Calculated properties

Si dangling bond (backed by two O and one Si) with added H near the interface of SiO2 on Si(110), depth in a-SiO$_{2}$ = 1.4 Å, relative to interface 1 / DFT (r2SCAN) (remark: one site in one model; this method missed its lab check) / Si-H bond length (charge state 0): 1.475 Å / harmonic Si-H stretch wavenumber (charge state 0): 2256 cm-1 / anharmonic Si-H stretch wavenumber (charge state 0): 2190 cm-1 / harmonic Si-D stretch wavenumber (charge state 0): 1623 cm-1 / anharmonic Si-D stretch wavenumber (charge state 0): 1589 cm-1